Relaxed structures from a DFT study of these cases:
- an O vacancy with 2 N in place of 2 O beside it near the interface of orthorhombic Hf0.5Zr0.5O2(100) on amorphous Al2O3
- an O vacancy near the interface of orthorhombic Hf0.5Zr0.5O2(100) on amorphous Al2O3

They can include metastable forms and reference structures, such as a clean host or a free molecule. Learned potentials proposed many of the starting structures, and made any amorphous part.

A periodic cell (Al54Hf25N2O178Zr25, charge +3, net moment 1 μB), relaxed in r2SCAN:
284
Lattice="11.3069 0 0 0.0483 11.343 0 0 0 24.4208" pbc="T T T"
O 6.216 1.573 0.112
O 7.117 3.97 0.075
O 3.624 8.184 0.072
O 4.497 10.765 0.074
O 1.422 3.415 0.178
O 4.69 4.475 0.231
O 8.654 6.134 0.237
O 7.454 8.755 0.157
O 8.924 2.158 0.44
O 10.074 10.125 0.371
O 1.816 10.999 0.527
O 11.156 6.487 0.558
Zr 6.435 11.056 0.92
Zr 4.142 6.392 1.043
Zr 1.913 1.65 1.142
Zr 8.857 4.255 1.182
Zr 11.096 8.386 1.226
Hf 1.085 5.066 1.426
Hf 3.253 9.729 1.434
Hf 9.868 0.637 1.543
Hf 5.539 3.025 1.458
Hf 7.536 7.231 1.515
O 3.792 1.812 1.814
O 8.175 10.954 1.977
O 10.654 4.034 2.087
O 1.547 8.601 2.066
O 5.921 6.183 2.245
O 9.45 7.928 2.425
O 0.409 1.143 2.507
O 2.804 5.639 2.529
O 5.087 10.206 2.459
O 7.304 3.408 2.581
O 6.066 1.208 2.721
O 3.867 7.995 2.705
O 1.636 3.394 2.795
O 8.361 5.673 2.817
O 10.592 10.264 2.83
O 0.387 6.375 3.137
O 7.102 8.548 3.127
O 2.645 10.939 3.112
O 9.382 1.773 3.212
O 4.877 3.931 3.226
Zr 4.343 0.646 3.703
Zr 8.81 9.674 3.693
Zr 11.144 2.9 3.783
Zr 2.114 7.428 3.771
Zr 6.584 5.125 3.86
Hf 7.544 1.845 4.076
Hf 3.074 4.088 4.109
Hf 9.88 6.378 4.063
Hf 5.318 8.664 4.062
Hf 0.807 10.91 4.075
O 3.172 2.023 4.639
O 0.94 8.868 4.65
O 7.709 11.119 4.636
O 9.998 4.345 4.678
O 5.44 6.625 4.705
O 0.143 1.283 5.143
O 2.414 5.825 5.144
O 9.211 8.104 5.096
O 4.684 10.396 5.118
O 6.929 3.536 5.218
O 3.532 8.137 5.347
O 5.796 1.307 5.405
O 1.302 3.557 5.419
O 8.084 5.84 5.385
O 10.341 10.386 5.405
O 8.843 2.034 5.834
O 11.121 6.575 5.827
O 6.605 8.856 5.815
O 2.079 11.093 5.823
O 4.339 4.286 5.859
Zr 1.96 1.794 6.391
Zr 8.735 4.094 6.396
Zr 4.235 6.37 6.373
Zr 11 8.646 6.362
Zr 6.504 10.902 6.377
Hf 9.982 0.632 6.694
Hf 0.952 5.151 6.705
Hf 7.761 7.431 6.688
Hf 3.264 9.712 6.695
Hf 5.491 2.879 6.765
O 3.775 1.736 7.331
O 10.572 4.005 7.309
O 6.089 6.264 7.261
O 1.525 8.602 7.325
O 8.325 10.84 7.31
O 2.719 5.676 7.741
O 0.446 1.131 7.761
O 7.274 3.395 7.822
O 9.526 7.954 7.767
O 5.034 10.209 7.795
O 3.925 7.944 7.921
O 8.448 5.679 7.99
O 10.693 10.184 8.006
O 6.115 1.154 8.11
O 1.603 3.398 8.074
O 9.395 1.746 8.499
O 4.899 4.034 8.497
O 0.364 6.317 8.475
O 7.187 8.539 8.457
O 2.673 10.841 8.454
Zr 2.123 7.409 8.93
Zr 11.077 2.898 9.035
Zr 6.631 5.165 8.998
Zr 8.888 9.714 9.005
Zr 4.338 0.585 9.066
Hf 3.075 4.1 9.327
Hf 9.861 6.383 9.331
Hf 5.376 8.611 9.312
Hf 0.803 10.946 9.278
Hf 7.598 1.851 9.431
O 5.425 6.574 9.832
O 3.341 2.111 10.007
O 10.014 4.357 9.989
O 7.727 11.138 9.981
O 1.169 8.965 10.156
O 2.4 5.794 10.296
O 0.168 1.289 10.37
O 6.904 3.575 10.444
O 3.538 8.049 10.439
O 9.27 8.111 10.426
O 4.729 10.307 10.509
O 8.084 5.837 10.572
O 10.303 10.453 10.578
O 5.821 1.286 10.85
O 1.337 3.574 10.751
O 2.155 11.216 10.959
O 6.699 8.806 11.065
O 8.889 2.034 11.158
O 4.292 4.334 11.219
O 11.131 6.644 11.189
Zr 1.922 1.741 11.537
Zr 4.16 6.403 11.566
Zr 10.971 8.763 11.64
Zr 6.581 10.748 11.637
Zr 8.707 4.118 11.687
Hf 2.921 9.503 11.705
Hf 0.935 5.208 11.925
Hf 5.393 2.907 11.99
Hf 7.866 7.329 11.96
Hf 10.071 0.653 12.158
O 5.997 6.463 12.415
O 10.591 4.157 12.63
O 2.485 6.097 12.828
O 1.464 8.517 12.846
O 8.415 10.757 12.791
O 3.62 1.919 12.862
N 4.26 8.368 12.946
O 0.469 1.63 12.954
O 7.095 3.204 12.987
O 11.124 10.355 13.026
O 9.58 8.071 13.141
O 8.358 5.64 13.162
O 5.564 0.108 13.399
O 2.777 10.638 13.536
O 7.211 8.386 13.744
O 9.503 1.994 13.823
Al 11.054 2.981 13.913
Al 5.71 7.511 13.866
O 1.496 3.839 14.01
Al 8.631 9.48 14.102
Al 3.865 0.416 14.248
Al 3.007 2.962 14.241
O 4.446 3.92 14.239
Al 2.087 7.229 14.246
N 3.921 7.821 14.187
Al 1.213 9.994 14.165
Al 7.981 2.631 14.362
O 0.329 6.375 14.499
Al 10.19 7.368 14.747
Al 7.753 5.614 14.829
Al 6.388 0.06 14.975
O 6.038 6.112 14.986
O 2.707 1.526 15.182
Al 4.459 5.298 15.299
O 7.09 1.591 15.388
O 8.185 4.012 15.444
O 1.497 8.562 15.359
O 10.004 9.054 15.367
O 7.71 10.309 15.401
O 10.909 3.765 15.549
Al 0.979 4.973 15.478
O 2.697 5.83 15.487
O 0.677 11.046 15.53
O 8.906 6.631 15.696
O 4.863 0.131 15.774
Al 1.853 0.642 16.535
Al 11.013 9.969 16.537
Al 9.521 3.797 16.64
O 2.848 10.362 16.792
Al 2.183 8.795 17.002
Al 7.381 1.883 17.116
O 4.429 5.002 17.05
Al 8.205 10.16 17.085
O 9.134 2.18 17.26
O 1.12 5.179 17.291
Al 4.309 11.128 17.432
O 6.855 6.243 17.519
O 9.796 10.834 17.454
Al 2.849 5.735 17.559
Al 8.688 6.768 17.597
O 7.885 8.52 17.598
O 7.236 0.212 17.741
O 0.569 1.246 17.694
O 6.475 3.149 17.742
O 5.257 9.383 17.669
O 3.031 1.151 17.848
O 9.505 5.058 17.812
O 2.982 7.475 17.818
Al 6.235 7.918 17.833
O 0.666 9.238 17.845
Al 5.939 4.748 17.943
O 10.304 7.286 18.132
Al 10.205 1.089 18.252
Al 11.221 5.77 18.508
O 5.003 0.038 19.084
Al 1.74 1.222 19.121
Al 11.269 8.338 19.255
O 3.119 5.471 19.382
Al 6.999 0.094 19.491
O 1.012 6.922 19.465
O 5.548 7.676 19.487
Al 5.009 9.447 19.489
O 10.233 2.167 19.723
O 1.678 2.944 19.736
O 5.843 4.902 19.7
O 8.147 6.643 19.832
Al 2.739 7.288 19.807
O 3.285 9.132 19.898
O 8.84 0.206 19.966
O 10.792 4.808 19.99
O 0.532 11.235 19.964
O 9.822 8.892 20.212
O 6.811 1.634 20.298
O 4.446 2.828 20.323
O 8.099 3.708 20.315
Al 3.075 3.946 20.261
Al 6.41 6.416 20.338
O 6.537 10.004 20.335
Al 4.445 1.068 20.425
Al 0.095 3.236 20.445
Al 9.07 5.125 20.363
O 2.765 0.557 20.457
Al 8.636 1.997 20.602
Al 6.255 3.359 20.553
Al 2.049 10.274 20.716
Al 10.292 10.601 20.67
O 0.864 8.932 20.929
Al 8.939 7.698 21.267
O 3.012 7.189 21.756
O 5.015 0.282 21.931
O 9.222 5.997 21.873
O 2.54 4.322 21.957
O 0.244 2.768 22.14
O 6.308 6.254 22.068
O 7.726 8.681 22.09
Al 6.34 10.282 22.078
O 6.257 3.48 22.331
O 8.781 2.094 22.369
Al 0.284 8.16 22.407
O 2.768 10.139 22.397
O 10.33 10.616 22.411
O 0.46 6.397 22.471
O 5.277 8.896 22.506
Al 2.119 5.921 22.654
Al 3.572 8.586 22.763
Al 1.825 2.998 22.929
O 9.89 8.066 22.952
Al 3.665 0.154 23.096
Al 6.539 7.783 23.119
O 7.453 10.899 23.343
O 2.759 1.611 23.388
Al 10.214 2.485 23.42
Al 6.04 4.956 23.421
Al 10.114 6.024 23.446
Al 8.843 9.618 23.426
Al 7.37 2.461 23.464
O 0.838 8.975 23.832
Al 0.268 10.719 23.814
O 10.086 4.225 23.852
O 11.16 1.134 24.262
O 2.417 5.85 24.379
O 5.951 6.669 24.352

A periodic cell (Al54Hf25N2O178Zr25, charge +4, net moment 2 μB), relaxed in r2SCAN:
284
Lattice="11.3069 0 0 0.0483 11.343 0 0 0 24.4208" pbc="T T T"
O 6.216 1.571 0.114
O 7.113 3.97 0.084
O 3.621 8.188 0.075
O 4.496 10.764 0.075
O 1.419 3.418 0.184
O 4.687 4.478 0.234
O 8.649 6.14 0.235
O 7.448 8.764 0.158
O 8.921 2.161 0.438
O 10.071 10.131 0.366
O 1.815 11.002 0.528
O 11.152 6.492 0.56
Zr 6.434 11.052 0.916
Zr 4.139 6.394 1.043
Zr 1.91 1.652 1.143
Zr 8.854 4.262 1.179
Zr 11.092 8.393 1.223
Hf 1.08 5.07 1.427
Hf 3.249 9.731 1.435
Hf 9.865 0.64 1.538
Hf 5.536 3.024 1.456
Hf 7.53 7.237 1.513
O 3.789 1.812 1.818
O 8.173 10.955 1.979
O 10.649 4.038 2.089
O 1.542 8.604 2.069
O 5.914 6.192 2.249
O 9.446 7.932 2.426
O 0.402 1.146 2.506
O 2.8 5.641 2.533
O 5.081 10.209 2.462
O 7.3 3.41 2.583
O 6.064 1.208 2.719
O 3.861 7.997 2.708
O 1.631 3.394 2.795
O 8.356 5.677 2.815
O 10.592 10.262 2.823
O 0.381 6.376 3.141
O 7.097 8.551 3.131
O 2.64 10.942 3.113
O 9.376 1.773 3.212
O 4.873 3.932 3.227
Zr 4.339 0.648 3.696
Zr 8.806 9.678 3.685
Zr 11.136 2.903 3.776
Zr 2.108 7.429 3.767
Zr 6.578 5.127 3.852
Hf 7.537 1.848 4.068
Hf 3.068 4.091 4.103
Hf 9.872 6.383 4.057
Hf 5.312 8.666 4.059
Hf 0.801 10.912 4.066
O 3.164 2.025 4.641
O 7.702 11.121 4.639
O 9.989 4.349 4.678
O 5.434 6.627 4.709
O 0.935 8.871 4.654
O 0.137 1.284 5.14
O 2.408 5.827 5.146
O 9.204 8.107 5.099
O 4.677 10.398 5.121
O 6.921 3.539 5.219
O 5.786 1.311 5.4
O 1.291 3.561 5.415
O 8.074 5.846 5.385
O 3.524 8.138 5.351
O 10.329 10.389 5.395
O 8.834 2.039 5.831
O 11.112 6.579 5.829
O 6.594 8.857 5.823
O 2.07 11.094 5.824
O 4.329 4.289 5.861
Zr 10.992 8.649 6.349
Zr 1.954 1.796 6.376
Zr 8.727 4.099 6.383
Zr 4.23 6.371 6.366
Zr 6.496 10.905 6.366
Hf 9.972 0.634 6.676
Hf 0.945 5.156 6.693
Hf 7.754 7.434 6.684
Hf 3.256 9.713 6.689
Hf 5.487 2.882 6.754
O 3.768 1.741 7.33
O 10.561 4.016 7.308
O 6.083 6.268 7.266
O 1.516 8.601 7.332
O 8.318 10.84 7.308
O 2.709 5.679 7.742
O 0.433 1.14 7.755
O 7.268 3.398 7.823
O 9.519 7.956 7.772
O 5.027 10.21 7.802
O 3.919 7.944 7.928
O 8.443 5.681 7.991
O 10.687 10.184 7.991
O 6.111 1.157 8.102
O 1.592 3.399 8.066
O 9.387 1.748 8.494
O 4.894 4.038 8.495
O 0.357 6.318 8.482
O 7.181 8.537 8.475
O 2.663 10.844 8.451
Zr 2.115 7.409 8.922
Zr 4.329 0.594 9.047
Zr 11.058 2.91 9.02
Zr 6.63 5.162 8.985
Zr 8.884 9.718 8.988
Hf 0.781 10.969 9.25
Hf 3.064 4.097 9.302
Hf 9.852 6.385 9.325
Hf 5.364 8.618 9.308
Hf 7.591 1.856 9.419
O 5.428 6.574 9.839
O 3.329 2.12 9.996
O 9.991 4.359 9.99
O 7.722 11.138 9.973
O 1.189 8.987 10.172
O 2.399 5.788 10.297
O 0.149 1.305 10.367
O 6.898 3.577 10.449
O 9.261 8.114 10.435
O 3.534 8.045 10.452
O 4.699 10.313 10.52
O 8.068 5.845 10.584
O 10.306 10.452 10.563
O 1.32 3.594 10.748
O 5.813 1.285 10.839
O 2.128 11.244 10.928
O 6.667 8.811 11.098
O 8.877 2.033 11.159
O 4.291 4.326 11.22
O 11.14 6.648 11.191
Zr 1.909 1.772 11.517
Zr 4.156 6.367 11.522
Zr 10.967 8.765 11.636
Hf 2.874 9.56 11.625
Zr 6.59 10.764 11.629
Zr 8.699 4.114 11.685
Hf 0.944 5.22 11.934
Hf 5.395 2.892 11.987
Hf 7.87 7.344 11.95
Hf 10.079 0.657 12.142
O 5.946 6.532 12.448
O 10.588 4.178 12.637
O 3.611 1.903 12.836
O 2.523 6.13 12.834
O 1.475 8.512 12.842
O 8.421 10.744 12.783
O 0.475 1.638 12.948
O 7.091 3.189 12.993
N 4.186 8.411 12.969
O 11.132 10.353 13.013
O 9.578 8.058 13.136
O 8.308 5.642 13.166
O 5.569 0.091 13.398
O 2.778 10.636 13.487
O 9.513 1.984 13.81
O 7.223 8.382 13.774
Al 11.055 2.984 13.907
O 1.512 3.851 13.992
Al 5.821 7.416 13.971
Al 8.656 9.485 14.106
Al 3.867 0.397 14.234
Al 2.994 2.923 14.222
Al 2.074 7.205 14.241
N 4.062 8.011 14.176
Al 1.228 9.981 14.151
O 4.452 3.852 14.254
Al 7.989 2.6 14.357
O 0.343 6.375 14.506
Al 10.182 7.35 14.745
Al 7.777 5.559 14.853
Al 6.391 0.042 14.982
O 6.022 6.026 15.029
O 2.696 1.495 15.161
Al 4.451 5.183 15.35
O 1.613 8.553 15.334
O 7.096 1.572 15.388
O 8.222 3.97 15.445
O 2.744 5.853 15.444
O 10.042 9.038 15.351
O 7.729 10.303 15.404
Al 1 4.964 15.48
O 0.693 11.016 15.523
O 10.938 3.751 15.552
O 8.898 6.619 15.696
O 4.858 0.112 15.765
Al 1.854 0.632 16.538
Al 11.014 9.969 16.542
Al 9.553 3.76 16.654
O 2.851 10.369 16.825
Al 2.213 8.79 17.013
Al 7.397 1.874 17.115
O 4.404 4.944 17.091
Al 8.199 10.151 17.098
O 9.149 2.152 17.276
O 1.151 5.187 17.282
Al 4.314 11.145 17.438
O 6.843 6.236 17.524
O 9.794 10.813 17.457
Al 2.862 5.734 17.618
Al 8.688 6.753 17.619
O 7.89 8.506 17.597
O 7.228 0.205 17.738
O 0.565 1.228 17.692
O 6.492 3.15 17.72
O 5.27 9.382 17.676
O 3.038 1.179 17.832
O 9.527 5.046 17.796
O 3.018 7.471 17.823
O 0.674 9.21 17.821
Al 6.241 7.916 17.859
Al 5.942 4.734 17.965
O 10.306 7.277 18.131
Al 10.207 1.055 18.296
Al 11.23 5.768 18.503
O 5.002 0.044 19.088
Al 1.747 1.238 19.109
Al 11.274 8.334 19.249
O 3.131 5.481 19.419
O 1.028 6.922 19.448
Al 7.002 0.102 19.49
O 5.556 7.679 19.506
Al 5.014 9.453 19.496
O 10.249 2.18 19.733
O 1.687 2.957 19.733
O 5.848 4.895 19.714
O 8.154 6.636 19.821
Al 2.743 7.3 19.837
O 8.864 0.218 19.928
O 3.288 9.137 19.901
O 0.522 11.228 19.945
O 10.8 4.818 19.989
O 9.823 8.89 20.206
O 6.828 1.637 20.3
O 4.453 2.826 20.333
O 8.105 3.713 20.317
Al 3.086 3.947 20.281
Al 6.417 6.411 20.348
O 6.546 10.013 20.335
O 2.756 0.561 20.445
Al 4.437 1.068 20.43
Al 9.079 5.126 20.373
Al 0.108 3.249 20.452
Al 8.65 2.007 20.602
Al 6.263 3.355 20.571
Al 2.046 10.278 20.712
Al 10.294 10.595 20.667
O 0.867 8.927 20.922
Al 8.942 7.702 21.269
O 3.008 7.197 21.766
O 5.01 0.283 21.93
O 9.22 6.003 21.875
O 2.546 4.326 21.969
O 0.252 2.777 22.145
O 6.313 6.252 22.075
O 7.725 8.681 22.089
Al 6.338 10.286 22.079
O 6.264 3.478 22.342
O 8.787 2.094 22.369
Al 0.286 8.163 22.406
O 2.763 10.148 22.394
O 10.331 10.618 22.406
O 0.459 6.4 22.471
O 5.275 8.9 22.503
Al 2.117 5.925 22.661
Al 3.569 8.596 22.769
Al 1.829 3.003 22.939
O 9.891 8.072 22.951
Al 3.663 0.157 23.101
Al 6.536 7.786 23.119
O 7.454 10.905 23.34
O 2.761 1.616 23.394
Al 10.218 2.49 23.419
Al 6.041 4.957 23.427
Al 10.113 6.03 23.448
Al 8.841 9.622 23.424
Al 7.379 2.457 23.472
O 0.838 8.98 23.831
Al 0.268 10.724 23.811
O 10.084 4.23 23.853
O 11.16 1.137 24.261
O 2.412 5.854 24.385
O 5.948 6.674 24.355

A periodic cell (Al54Hf25N2O178Zr25, charge +6), relaxed in r2SCAN:
284
Lattice="11.3069 0 0 0.0483 11.343 0 0 0 24.4208" pbc="T T T"
O 6.214 1.559 0.108
O 7.107 3.96 0.086
O 3.622 8.185 0.084
O 4.496 10.752 0.075
O 1.41 3.416 0.188
O 4.683 4.474 0.233
O 8.64 6.141 0.226
O 7.438 8.77 0.157
O 8.92 2.156 0.431
O 10.07 10.13 0.357
O 1.814 10.996 0.531
O 11.144 6.491 0.559
Zr 6.434 11.038 0.907
Zr 4.135 6.386 1.04
Zr 1.905 1.648 1.141
Zr 8.85 4.26 1.165
Zr 11.089 8.394 1.215
Hf 5.532 3.012 1.444
Hf 1.071 5.067 1.423
Hf 3.243 9.725 1.438
Hf 9.863 0.634 1.525
Hf 7.522 7.235 1.504
O 3.786 1.798 1.823
O 8.173 10.946 1.981
O 10.64 4.036 2.09
O 1.535 8.598 2.073
O 5.904 6.2 2.252
O 9.44 7.926 2.423
O 0.396 1.137 2.502
O 2.793 5.634 2.534
O 5.075 10.2 2.469
O 7.294 3.403 2.58
O 6.065 1.195 2.707
O 3.852 7.99 2.72
O 1.627 3.381 2.786
O 8.347 5.671 2.806
O 10.597 10.246 2.811
O 0.374 6.369 3.144
O 7.092 8.542 3.137
O 2.636 10.931 3.121
O 9.372 1.76 3.208
O 4.869 3.923 3.221
Zr 4.338 0.637 3.68
Zr 8.802 9.673 3.666
Zr 11.128 2.894 3.757
Zr 6.569 5.119 3.834
Zr 2.101 7.417 3.76
Hf 7.531 1.838 4.047
Hf 9.86 6.381 4.039
Hf 3.061 4.082 4.084
Hf 5.305 8.653 4.056
Hf 0.797 10.899 4.051
O 3.156 2.014 4.639
O 7.694 11.11 4.643
O 9.979 4.345 4.674
O 5.427 6.612 4.717
O 0.938 8.862 4.663
O 0.135 1.271 5.134
O 2.4 5.814 5.142
O 9.196 8.1 5.1
O 4.667 10.384 5.133
O 6.914 3.53 5.214
O 5.772 1.302 5.381
O 1.272 3.554 5.395
O 8.057 5.842 5.379
O 3.518 8.12 5.376
O 10.318 10.379 5.378
O 8.827 2.032 5.824
O 11.099 6.574 5.826
O 6.581 8.845 5.836
O 2.058 11.075 5.84
O 4.316 4.275 5.86
Zr 1.945 1.786 6.342
Zr 10.988 8.638 6.327
Zr 6.486 10.893 6.342
Zr 8.723 4.093 6.35
Zr 4.221 6.352 6.358
Hf 9.964 0.622 6.644
Hf 5.487 2.869 6.721
Hf 0.936 5.149 6.661
Hf 7.746 7.426 6.671
Hf 3.244 9.696 6.69
O 3.762 1.731 7.329
O 10.546 4.021 7.307
O 6.07 6.266 7.283
O 8.312 10.819 7.301
O 1.508 8.576 7.351
O 0.418 1.133 7.748
O 2.693 5.662 7.731
O 7.265 3.389 7.819
O 9.508 7.947 7.777
O 5.025 10.186 7.827
O 1.573 3.374 8.025
O 8.439 5.67 7.984
O 3.904 7.922 7.989
O 10.686 10.168 7.971
O 6.119 1.143 8.073
O 9.379 1.738 8.481
O 4.893 4.025 8.484
O 0.35 6.306 8.486
O 7.17 8.514 8.504
O 2.66 10.821 8.472
Zr 2.097 7.387 8.928
Zr 4.334 0.582 9.003
Zr 11.031 2.913 8.987
Zr 6.635 5.145 8.953
Zr 8.877 9.711 8.954
Hf 3.048 4.045 9.226
Hf 0.762 10.98 9.21
Hf 9.841 6.379 9.303
Hf 5.354 8.598 9.328
Hf 7.588 1.86 9.383
O 5.447 6.54 9.88
O 3.286 2.078 9.956
O 9.964 4.36 9.996
O 7.733 11.143 9.957
O 1.229 8.983 10.187
O 2.402 5.728 10.268
O 0.123 1.309 10.358
O 9.26 8.11 10.447
O 6.888 3.573 10.458
O 10.319 10.437 10.54
O 8.046 5.861 10.596
O 3.562 8.002 10.585
O 4.663 10.302 10.572
O 1.277 3.59 10.71
O 5.804 1.268 10.799
O 2.054 11.237 10.938
O 6.666 8.838 11.12
O 8.867 2.039 11.152
O 4.276 4.213 11.205
O 11.166 6.656 11.181
Zr 1.895 1.792 11.472
Zr 4.138 6.2 11.453
Zr 10.968 8.769 11.617
Hf 2.845 9.596 11.556
Zr 6.632 10.792 11.609
Zr 8.669 4.115 11.672
Hf 0.928 5.2 11.903
Hf 7.878 7.391 11.918
Hf 5.423 2.821 11.991
Hf 10.102 0.675 12.102
O 5.691 6.815 12.546
O 10.548 4.213 12.658
O 3.6 1.883 12.825
O 2.519 6.205 12.791
O 1.513 8.528 12.85
O 8.449 10.762 12.755
O 0.496 1.658 12.934
O 7.106 3.16 13.002
O 11.144 10.348 13.004
O 9.594 8.042 13.116
O 8.127 5.686 13.168
O 5.597 0.136 13.385
O 2.831 10.627 13.481
N 4.209 8.892 13.579
O 9.54 1.95 13.796
O 7.298 8.446 13.786
Al 11.052 2.985 13.896
O 1.508 3.897 13.941
Al 6.048 7.375 14.104
Al 8.73 9.548 14.097
Al 1.238 9.975 14.146
Al 3.885 0.475 14.215
Al 2.966 2.932 14.187
O 4.436 3.837 14.247
Al 1.891 7.152 14.193
Al 8.022 2.557 14.351
O 0.28 6.367 14.54
N 4.533 8.658 14.616
Al 10.115 7.344 14.755
Al 7.785 5.483 14.895
Al 6.411 0.058 14.988
O 2.679 1.509 15.141
O 6.001 5.977 15.081
O 2.764 5.918 15.326
O 1.786 8.544 15.278
O 10.089 9.037 15.327
O 7.098 1.583 15.398
O 8.299 3.923 15.426
Al 4.403 5.143 15.369
O 7.77 10.332 15.396
Al 1.009 4.951 15.491
O 0.715 10.992 15.515
O 10.987 3.709 15.561
O 4.854 0.092 15.734
O 8.84 6.621 15.697
Al 1.86 0.631 16.536
Al 11.018 9.981 16.553
Al 9.601 3.713 16.674
O 2.868 10.368 16.819
Al 2.249 8.777 17.017
Al 7.408 1.88 17.129
O 4.349 4.925 17.105
Al 8.193 10.154 17.108
O 9.161 2.126 17.3
O 1.192 5.198 17.267
Al 4.324 11.152 17.44
O 6.816 6.239 17.529
O 9.793 10.796 17.462
O 7.883 8.504 17.588
O 7.211 0.206 17.729
O 0.565 1.211 17.685
O 6.494 3.18 17.663
Al 2.865 5.739 17.727
Al 8.671 6.745 17.669
O 5.274 9.389 17.678
O 3.047 1.189 17.81
O 9.559 5.043 17.759
O 3.066 7.469 17.815
O 0.691 9.18 17.781
Al 6.238 7.922 17.887
Al 5.914 4.737 17.97
O 10.306 7.279 18.119
Al 10.215 1.023 18.345
Al 11.231 5.77 18.488
O 4.998 0.049 19.092
Al 1.755 1.257 19.094
Al 11.282 8.332 19.238
O 1.049 6.921 19.408
Al 7.003 0.111 19.487
O 3.148 5.501 19.488
O 5.566 7.69 19.527
Al 5.016 9.462 19.51
O 10.267 2.191 19.742
O 1.699 2.975 19.722
O 5.844 4.891 19.714
O 8.165 6.625 19.788
O 8.882 0.229 19.894
Al 2.735 7.326 19.9
O 3.289 9.145 19.901
O 0.505 11.209 19.917
O 10.806 4.829 19.978
O 9.829 8.885 20.197
O 6.843 1.648 20.283
O 4.459 2.823 20.337
O 8.109 3.721 20.309
Al 3.098 3.946 20.315
Al 6.423 6.405 20.349
O 6.556 10.023 20.334
O 2.742 0.567 20.431
Al 4.427 1.067 20.437
Al 9.088 5.125 20.382
Al 0.122 3.264 20.456
Al 8.662 2.02 20.597
Al 6.268 3.356 20.58
Al 2.039 10.284 20.709
Al 10.287 10.59 20.663
O 0.884 8.904 20.904
Al 8.948 7.709 21.271
O 2.998 7.209 21.789
O 5.006 0.282 21.929
O 9.212 6.011 21.871
O 2.55 4.325 21.989
O 0.259 2.783 22.144
O 6.32 6.246 22.073
O 7.722 8.678 22.084
Al 6.339 10.286 22.079
O 6.269 3.473 22.344
O 8.791 2.091 22.363
Al 0.288 8.161 22.402
O 2.755 10.158 22.392
O 10.339 10.613 22.397
O 0.454 6.397 22.463
O 5.271 8.9 22.497
Al 2.11 5.925 22.674
Al 3.565 8.61 22.785
Al 1.829 3.002 22.949
O 9.892 8.075 22.945
Al 3.664 0.159 23.108
Al 6.53 7.783 23.114
O 7.458 10.906 23.333
O 2.763 1.617 23.402
Al 10.222 2.489 23.412
Al 6.042 4.952 23.427
Al 10.109 6.031 23.446
Al 8.84 9.621 23.42
Al 7.382 2.446 23.471
O 10.079 4.23 23.846
O 0.843 8.976 23.826
Al 0.274 10.722 23.805
O 11.163 1.135 24.255
O 2.404 5.854 24.394
O 5.944 6.67 24.352
